First-principles data

We ran r2SCAN+rVV10 on ScBC (space group Cmcm) and found that its magnetic moment per atom is 0.0 Bohr magnetons per atom.
We ran DFT-HSE06 on InAlP2 (space group P-4m2) and found that its magnetic moment per atom is 0.0 Bohr magnetons per atom.